First-principles data

DD-RSH-CAM predicts that rhombohedral Ba<sub>2</sub>AuAs (R-3m, rhombohedral) has a computed band gap of 1.12 eV.